Simulation summary

Crystal; Symmetry; Theory; Remark; Result
I-43d Bi4Ge3O12(100) on Fd-3m Si(100), fit 2; -; r2SCAN+rVV10; -; "ideal work of separation 1.95 J/m²; d_min (film–substrate) 1.64 Å; interface dipole 0.518 eV"
Ti₂InN(101̄0) covered by Sr₂Nb₅O₉(001); -; r2SCAN+rVV10; -; "ideal work of separation 0.973 J/m²; d_min (film–substrate) 2.05 Å; work function difference (film minus the substrate) -0.989 eV"
ruthenium(101̄0) covered by SrGa₄(103); -; r2SCAN+rVV10; -; "ideal work of separation 3.11 J/m²; d_min (film–substrate) 2.49 Å; work function difference (film minus the substrate) -0.866 eV"
1L-PtTe₂ in contact with AuIn₂(111); -; r2SCAN+rVV10 with HSE06 band edges; this method failed a lab check: a barrier's change between two contacts, against spectra; "φ_Bn 0.673 eV; φ_Bp -0.0216 eV"
Nb₃B₄(001) covered by sodium(110); -; r2SCAN+rVV10; -; "ideal work of separation 1.26 J/m²; d_min (film–substrate) 3.31 Å; work function difference (film minus the substrate) -1.12 eV"
Pm-3m CoAl(110) on Pnma Ca3SiO(100); -; r2SCAN+rVV10 with HSE06 band edges; this method failed a lab check: a barrier's change between two metals on one substrate; "φ_Bn 0.922 eV; φ_Bp -0.368 eV"
Hf5GaSn3; P63/mcm; DFT (r2SCAN); -; "rigidity modulus 78 GPa; Young's modulus E 194 GPa"
Bi₂OS₂(001) covered by zirconium monogermanide (110); -; r2SCAN+rVV10; -; "d_min (film–substrate) 2.46 Å; interface dipole -0.235 eV"